Computed values

We ran transition-state theory on RPBE//r2SCAN+rVV10 on the reaction Si2H6(g) + H* → SiH3* + SiH4(g) (exchange with a surface group; the molecule's Si atom gives one of its own H atoms to the leaving group, and takes the surface's) at a surface Si atom on H-terminated Si$_{0.5}$Ge$_{0.5}$(001)-(2×1), pseudomorphically strained to Si (−2.0%) (surface supercell of 2.36 nm²) (remark: not checked against measurements; one random arrangement of the alloy) and found that its log rate (base 10, s⁻¹ per free site) with the gas at 1 Torr as the initial state, at 400 °C is -12.3, its log rate (base 10, s⁻¹ per free site) with the gas at 1 Torr as the initial state, at 600 °C is -8.9, its log rate (base 10, s⁻¹ per free site) with the gas at 1 Torr as the initial state, at 800 °C is -6.7 and its log rate (base 10, s⁻¹ per free site) with the gas at 1 Torr as the initial state, at 1000 °C is -5.1.